When NiVO4 in C2/c is calculated with DFT-r2SCAN, the formation energy is -1.86 eV/atom.

We ran DFT-r2SCAN on ThCo2Ni3 in Cmmm and found that its formation energy is -0.23 eV/atom.

We ran DFT-HSE06 on Cu2CdGeTe3S in Cm and found that its formation energy is -0.34 eV/atom.

We ran r2SCANh on ordered Cs0.5Na0.5O in P6_3/mmc and found that its formation energy is -1.11 eV/atom.